Calculated properties

We ran DFT-PBEsol on a (10-10) film of YAgSn (about 8 Å thick, with Cd for the outermost Ag) and found that its density of states within about 0.2 eV of the Fermi level is 0.748 states/eV per atom.

We ran DD-PBE0 on $\mathrm{Bi_{Pt}}$ in PtS$_3$Se$_5$Sn$_3$ (P3m1, No. 156) (substitution level 1/4) and found that its calculated gap between filled and empty levels is 0.000 eV.

When a (010)-oriented C$_4$Si$_3$Ti surface (Cm, No. 8) (4.7 Å thin film) is calculated with DFT-HSE06, the ionization potential is 5.13 eV.

We ran DFT (LDA) on the (100) surface of Sr2Ni3 (Immm) (4.2 Å film) and found that its work function is 2.96 eV.

When a (101)-oriented AgY$_4$ surface (I4/mmm, No. 139) (10.4 Å thin film) is calculated with SOGGA (remark: doubtful: it includes the strain energy of another functional's geometry), the surface energy is 1.27 J/m2.

When a (110)-oriented NbSbTi$_2$ surface (P4/mmm, No. 123) (12.2 Å thin film) is calculated with DFT-PBEsol, the work function is 4.29 eV.

We ran DFT-r2SCAN on a (10$\bar{1}$0)-oriented NiPd$_5$ surface (R32, No. 155) (4.0 Å thin film) and found that its density of states within about 0.2 eV of the Fermi level is 0.921 states/eV per atom, its spin polarisation near the Fermi level is -58.10 % and its largest spin moment on one atom is 1.315 μB.

We ran DFT-r2SCAN on ordered AlP$_{0.8}$Sb$_{0.2}$ (Cm, No. 8) and found that its formation energy is -0.61 eV/atom.

When $\mathrm{Vac_{Cd}}^{×}$ in Al$_2$CdO$_6$Sn (R3, No. 146) (40-atom supercell, elemental reference states) is calculated with PET-OMat-S (machine-learned potential), the formation energy is 4.87 eV.

We ran DFT-r2SCAN on Ba$_2$Mg$_3$O$_6$Sr (C2, No. 5) and found that its bulk modulus is 88 GPa.

We ran r2SCAN+SOC on Ba2Au (I4/mcm) and found that its density of states within about 0.4 eV of the Fermi level is 0.916 states/eV per atom.

We ran r2SCAN+SOC on a (001)-oriented AuBa$_8$In$_2$ surface (C2/m, No. 12) (7.6 Å thin film) and found that its surface energy is 0.47 J/m2.

When a (101)-oriented Nb$_2$Pt surface (I4/mcm, No. 140) (8.0 Å thin film) is calculated with DFT-r2SCAN, the density of states within about 0.2 eV of the Fermi level is 0.905 states/eV per atom.

We ran LDA+SOC on $\mathrm{In_{Si}}$ in A15 Mo$_3$Si (25% In-doped) and found that its density of states within about 0.4 eV of the Fermi level is 0.501 states/eV per atom.

We ran DFT-r2SCAN on Te substituting for Ti in Ruddlesden-Popper Sr2TiO4 (I4/mmm) (1 in 5) and found that its lattice constant a is 3.955 Å, its lattice constant c is 12.64 Å, its mean distance from the doped site to its 6 nearest neighbours is 2.117 Å and its change in volume per atom is 3.883 %.

When $\mathrm{C_{i}}^{×}$ in C$_3$SiZr$_4$ (P6$_3$/mmc, No. 194) (64-site supercell) is calculated with DFT-PBEsol, the density of states within about 0.4 eV of the Fermi level is 0.239 states/eV per atom.

When a neutral O interstitial in Nb5Ge3 (P63/mcm) (32-atom cell, Ge-rich) is calculated with DFT-r2SCAN, the formation energy is -4.21 eV.

We ran r2SCAN+D4 on the (100) surface of Ba3LaO4 (I4/mmm) (13.4 Å film) and found that its density of states within about 0.2 eV of the Fermi level is 0.306 states/eV per atom.

We ran DFT-PBEsol on $\mathrm{Ru_{Ti}}$ in BaO$_3$Ti (Amm2, No. 38) (substitution level 1/6) and found that its substitution energy is 6.71 eV.

We ran DFT-HSE06 on a (100)-oriented BaCo$_2$Ge$_2$ surface (I4/mmm, No. 139) (5.9 Å thin film) and found that its density of states within about 0.2 eV of the Fermi level is 0.217 states/eV per atom.

We ran DFT-HSE06 on Sr11LuO24 (Amm2) and found that its calculated gap between filled and empty levels is 2.978 eV and its largest spin moment on one atom is 0.496 μB.

We ran r2SCAN+D3(BJ) on Pt3Al (Pm-3m) and found that its density of states within about 0.4 eV of the Fermi level is 0.573 states/eV per atom.

We ran PET-OMAD-S (machine-learned potential) on Al$_{12}$NbTa$_5$Ti$_6$ (I4/mmm, No. 139) and found that its volume is 16.1 Å³/atom.

When Al substituting for Co (site 3 of 4) in CoFe (P4mm) (1 in 16) is calculated with DFT-PBEsol, the density of states within about 0.4 eV of the Fermi level is 0.868 states/eV per atom, the spin polarisation near the Fermi level is -55.71 %, the net spin moment of the cell is 67.14 μB and the largest spin moment on one atom is 2.635 μB.